titanium manganese oxide (TiMnO4) (P2_1/c) | LMBJ | net magnetic moment μ 0.00 μB per atom
AlB2N2P (Imm2) | RPA@r2SCAN | formation energy per atom -0.60 eV atom⁻¹